bare (111)-oriented Ir, loss peak (mostly the O-C stretch of CH3 bonded to O) in the infrared difference spectrum (after less before, reacting groups only, field normal to the surface, 20 cm-1 line width) of the step OMe* + H* → MeOH (earlier: MeOH dissociates at a bond to H), 1.0 nm² supercell
functional: r²SCAN+rVV10
remark: such values missed their lab check in r2SCAN+rVV10; the product may have lower forms
ν̃_harm: 1038 cm⁻¹

amorphous InGaZnO4 surface with 6.9 OH groups per nm², band of the O-H stretch of OH bonded to Ga (one mode per cell) at the reacting site before the step O-H* + MoO2Cl2 → O-MoO2Cl* + HCl, 1.2 nm² supercell
functional: rev-vdW-DF2
remark: such values missed their lab check in r2SCAN+rVV10; one small patch, and a learned potential made the glass
ν̃_harm: 3670 cm⁻¹

amorphous SiO2 surface with 4.1 OH groups per nm², band of the Si-O stretch of OH bonded to Si (the higher in wavenumber of 2 such; one mode per cell) at the reacting site before the step O-H* + O-HfCl3* → (O)2HfCl2* + HCl (earlier: HfCl4 binds at O-H and loses Cl as HCl), 1.5 nm² supercell
functional: rev-vdW-DF2
remark: such values missed their lab check in r2SCAN+rVV10; one small patch, and a learned potential made the glass
ν̃_harm: 1030 cm⁻¹

otherwise H-covered Si(110), band of the bend of SiH bonded to three Si (4 modes per cell) at the reacting site after the step AsH3(g) → AsH2* + H* (at two bonded surface atoms (bare Ge and bare Ge)), 1.3 nm² cell
functional: rev-vdW-DF2
remark: the product may have lower forms
intensity-weighted average harmonic wavenumber: 609 cm⁻¹

bare Mo(110), band of the Mo-C stretch of C bonded to three Mo, O and W (mixed with the skeletal bend at C bonded to O and W; skeletal bend at W bonded to five C and four Mo; the higher in wavenumber of 2 such; one mode per cell) at the reacting site after the step W(CO)6 → W(CO)5* + CO*, 1.1 nm² cell
functional: GGA-PBEsol
remark: such values missed their lab check in r2SCAN+rVV10; the product may have lower forms
ν̃_harm: 458 cm⁻¹

(0001) surface of β-Si3N4 bearing 6.0 NH2 and 6.0 NH per square nanometer, band of the symmetric N-H stretch of weakly hydrogen-bonded NH2 bonded to Hf and Si (one mode per cell) at the reacting site after the step N-H* + Hf(NMe2)4 → N-Hf(NMe2)3* + HNMe2, 1.5 nm² supercell
functional: rev-vdW-DF2
remark: such values missed their lab check in r2SCAN+rVV10; the product may have lower forms
ν̃_harm: 3338 cm⁻¹

gallium mononitride, N interstitial adjacent to a substitutional Sc impurity at the Ga site, charge -1, C1 symmetry, local vibrational mode: the 3rd highest of 5
functional: RPBE at r²SCAN's lattice
remark: the structure may be metastable in r2SCAN; may lie within the host's longitudinal optical band
ν_harm: 751 cm⁻¹

monoclinic hafnium dioxide (P21/c), substitutional Zr impurity at the Hf site adjacent to a substitutional Si impurity at the Hf site, charge -1, C1 symmetry, local vibrational mode: the 2nd highest of 2, mainly a stretch of O-Si
functional: RPBE at r²SCAN's lattice
remark: its lab check passed, but had no case like this; may lie within the host's longitudinal optical band
ν_harm: 794 cm⁻¹

bare (111)-oriented Rh, band of the skeletal bend at B bonded to two F and two Rh (mixed with the symmetric B-F stretch of F bonded to B; the higher in wavenumber of 2 such; one mode per cell) at the reacting site before the step F* + BF2* → BF3 (earlier: BF3 dissociates at its bond to F), 1.0 nm² supercell
functional: rev-vdW-DF2
remark: such values missed their lab check in r2SCAN+rVV10
ν̃_harm: 534 cm⁻¹

bare (0001)-oriented Ru, band of the Ti-Cl stretch of Cl bonded to Ti (mixed with the symmetric Ru-Ti stretch of Ti bonded to Cl and three Ru; one mode per cell) at the reacting site after the step TiCl2* → TiCl* + Cl* (earlier: TiCl4 dissociates at its bond to Cl, then the fragment gives Cl to the face), 1.0 nm² supercell
functional: GGA-PBEsol
remark: such values missed their lab check in r2SCAN+rVV10; the product may have lower forms
ν̃_harm: 451 cm⁻¹

hydroxylated α-Al2O3(0001) (15.3 bridging OH/nm²), band of the O-H stretch of hydrogen-bonded OH bonded to two Al (the higher in wavenumber of 2 such; one mode per cell) at the reacting site before the step O-H* + O-Hf(OH)3* → (O)2Hf(OH)2* + H2O (earlier: HfCl4 binds at O-H and loses Cl as HCl, then H2O replaces the grafted group's Cl with OH, releasing HCl (three times)), 1.4 nm² supercell
functional: rev-vdW-DF2
remark: such values missed their lab check in r2SCAN+rVV10
ν̃_harm: 3532 cm⁻¹

Ge(100)-(2×1) with 0.5 ML SH and 0.5 ML H (one of each on every dimer, SH all on one side of the row), band of the Ge-S stretch of SH bonded to Ge (2 modes per cell) at the reacting site after the step S-H* + Hf(NMe2)4 → S-Hf(NMe2)3* + HNMe2, 1.3 nm² supercell
functional: GGA-PBEsol
remark: the product may have lower forms
intensity-weighted average harmonic wavenumber: 364 cm⁻¹